CoAg (space group P4/nmm), (110) surface, 3.9 Å thin film by PBEsol => average nearest-neighbor distance 2.455 Å, extent of the slab's atomic coordinates along the surface normal 2.012 Å
In2SeS (space group R3m), sheet, 3 layers by PBE+D3(BJ) => average nearest-neighbor distance 2.598 Å, z_max − z_min of the atomic positions 21.62 Å, average interlayer spacing 8.173 Å
HfTi3N4 (space group C2/m), (010) surface, 7.6 Å thin film by PBEsol => average nearest-neighbor distance 2.022 Å, extent of the slab's atomic coordinates along the surface normal 6.074 Å, shortest interatomic distance d_min 1.943 Å
Ga3Te2Se (space group Cm), sheet, 2 layers by PBE+D3(BJ) => average nearest-neighbor distance 2.520 Å, z_max − z_min of the atomic positions 12.82 Å, average interlayer spacing 7.271 Å
CoCu (space group P-6m2), (11-20) surface, 4.9 Å thin film by PBEsol => average nearest-neighbor distance 2.351 Å, extent of the slab's atomic coordinates along the surface normal 3.645 Å, shortest interatomic distance d_min 2.302 Å
LiCl (space group P63mc), (10-10) surface, 3.4 Å film by PBE => average nearest-neighbor distance 2.284 Å, extent of the slab's atomic coordinates along the surface normal 1.417 Å, shortest interatomic distance d_min 2.284 Å
HfSSe (space group P3m1), 2D sheet, 2 monolayers by PBE+D3(BJ) => average nearest-neighbor distance 2.582 Å, z_max − z_min of the atomic positions 8.987 Å, average interlayer spacing 5.953 Å
HfVSe4 (space group C2/m), sheet, 1 layer by PBE+D3(BJ) => average nearest-neighbor distance 2.556 Å, z_max − z_min of the atomic positions 3.245 Å, cell length a 3.535 Å, b lattice parameter 6.138 Å
TaRuCoAl (space group P4mm), (110) surface, 8.8 Å film by PBE => average nearest-neighbor distance 2.540 Å, extent of the slab's atomic coordinates along the surface normal 6.809 Å, shortest interatomic distance d_min 2.443 Å
InSb, (110) surface, 7.0 Å thin film by PBE => average nearest-neighbor distance 2.869 Å, extent of the slab's atomic coordinates along the surface normal 5.237 Å, shortest interatomic distance d_min 2.857 Å
ZnSnAsP (space group Cc), (010) surface, 4.1 Å thin film by r2SCAN => average nearest-neighbor distance 2.387 Å, extent of the slab's atomic coordinates along the surface normal 2.467 Å, shortest interatomic distance d_min 2.303 Å
Co3Al4 (space group C2/m), (001) surface, 9.0 Å thin film by PBEsol => average nearest-neighbor distance 2.363 Å, extent of the slab's atomic coordinates along the surface normal 7.412 Å, shortest interatomic distance d_min 2.337 Å
Bi5SbTe9 (space group Cm), 2D sheet, 1 monolayer by PBE+D3(BJ) => average nearest-neighbor distance 3.063 Å, z_max − z_min of the atomic positions 7.554 Å, cell length a 7.508 Å
Ru, (11-20) surface, 9.5 Å thin film by PBE => average nearest-neighbor distance 2.615 Å, extent of the slab's atomic coordinates along the surface normal 7.972 Å, shortest interatomic distance d_min 2.608 Å
K2PtF6 (space group P-3m1), (10-10) surface, 10.2 Å film by PBE => average nearest-neighbor distance 2.147 Å, extent of the slab's atomic coordinates along the surface normal 8.432 Å, shortest interatomic distance d_min 1.952 Å
Ag2Ni3Sn2 (space group C2/m), (001) surface, 5.1 Å thin film by PBE => average nearest-neighbor distance 2.533 Å, extent of the slab's atomic coordinates along the surface normal 3.201 Å, shortest interatomic distance d_min 2.473 Å
La2SSe2 (space group P-6m2), (11-20) surface, 9.3 Å thin film by PBE => average nearest-neighbor distance 2.829 Å, extent of the slab's atomic coordinates along the surface normal 7.448 Å, shortest interatomic distance d_min 2.627 Å
VTaC2 (space group R-3m), (10-10) surface, 5.3 Å thin film by PBE => average nearest-neighbor distance 1.969 Å, extent of the slab's atomic coordinates along the surface normal 4.248 Å, shortest interatomic distance d_min 1.895 Å
HfTiO4 (space group Pc), (010) surface, 5.3 Å thin film by PBEsol (remark: doubtful: the cells may differ in a second way, such as a distortion that only some of them made, so their differences needn't come from the stated change) => average nearest-neighbor distance 1.872 Å, shortest interatomic distance d_min 1.811 Å
rock-salt MgS (space group Fm-3m), (110) surface, 11.0 Å film by PBEsol => average nearest-neighbor distance 2.493 Å, extent of the slab's atomic coordinates along the surface normal 9.311 Å, shortest interatomic distance d_min 2.441 Å
LiFe2ZnAs2 (space group Pmma), (110) surface, 5.8 Å thin film by PBEsol (remark: doubtful) => average nearest-neighbor distance 2.367 Å, extent of the slab's atomic coordinates along the surface normal 5.086 Å, shortest interatomic distance d_min 2.239 Å
rutile-type WO2, (100) surface, 5.0 Å thin film by PBE => average nearest-neighbor distance 1.949 Å, extent of the slab's atomic coordinates along the surface normal 5.147 Å, shortest interatomic distance d_min 1.948 Å
ScAgP2S6 (space group P-31c), 2D sheet, 2 monolayers by r2SCAN+D3(BJ) => average nearest-neighbor distance 2.153 Å, z_max − z_min of the atomic positions 9.801 Å, average interlayer spacing 6.460 Å
MgPb3 (space group P-6m2), (11-20) surface, 5.3 Å thin film by PBE => average nearest-neighbor distance 3.179 Å, extent of the slab's atomic coordinates along the surface normal 3.242 Å, shortest interatomic distance d_min 3.085 Å